## MnAg3Au4 (#139)
DFT-r2SCAN results
magnetic moment per atom: 0.56 μ_B/atom

## LaFeSi2 (#166)
DFT-r2SCAN results
magnetic moment per atom: 0.00 μ_B/atom

## Rb3UNp2Se6 (#12)
r2SCAN+rVV10 results
magnetic moment per atom: 0.92 μ_B/atom

## Fe2WSi (#123)
DFT-r2SCAN results
magnetic moment per atom: 0.00 μ_B/atom

## Ba2InUS6 (#14)
r2SCAN+rVV10 results
magnetic moment per atom: 0.00 μ_B/atom

## Tl2TaBr4Cl2 (#12)
r2SCAN+rVV10 results
magnetic moment per atom: 0.00 μ_B/atom

## Fe4Ni (#87)
DFT-r2SCAN results
magnetic moment per atom: 2.39 μ_B/atom
observed: Fe0.8Ni0.2 (alloy): saturation moment per atom = 2.22 μB

## Ba2YMoO6 (#14)
r2SCAN+U results
magnetic moment per atom: 0.10 μ_B/atom

## SrCaFeO4 (#107)
r2SCAN+U results
magnetic moment per atom: 0.57 μ_B/atom

## Fe2V3O8 (#36)
r2SCAN+U results
magnetic moment per atom: 0.00 μ_B/atom

## Cs2HgMoCl6 (R-3m)
r2SCAN+U+rVV10 results
magnetic moment per atom: 0.00 μ_B/atom

## VNi5Zn4 (#123)
DFT-r2SCAN results
magnetic moment per atom: 0.00 μ_B/atom

## KTl2NpBr8 (#12)
r2SCAN+rVV10 results
magnetic moment per atom: 0.33 μ_B/atom

## MnPd6Pt5 (#65)
DFT-r2SCAN results
magnetic moment per atom: 0.00 μ_B/atom

## RaLa2Cr2O7 (#139)
r2SCAN+U results
magnetic moment per atom: 0.00 μ_B/atom

## Fr2Pd3US6 (#69)
r2SCAN+rVV10 results
magnetic moment per atom: 0.17 μ_B/atom

## VNiIr2 (R-3m)
DFT-r2SCAN results
magnetic moment per atom: 0.06 μ_B/atom

## Na4Ce3MnSe8 (#166)
r2SCAN+rVV10 results
magnetic moment per atom: 0.44 μ_B/atom

## CuAlTeO6 (#102)
DFT-r2SCAN results
magnetic moment per atom: 0.00 μ_B/atom

## Sr4F9 (#139)
DFT-r2SCAN results
magnetic moment per atom: 0.08 μ_B/atom

## K2InNpBr8 (#10)
r2SCAN+rVV10 results
magnetic moment per atom: 0.33 μ_B/atom

## Mn3Ni7Ge2 (#139)
DFT-r2SCAN results
magnetic moment per atom: 1.28 μ_B/atom

## Na2MnVSe4 (#10)
DFT-r2SCAN results
magnetic moment per atom: 0.75 μ_B/atom

## RuPd4Zn5 (Pmmm)
DFT-r2SCAN results
magnetic moment per atom: 0.00 μ_B/atom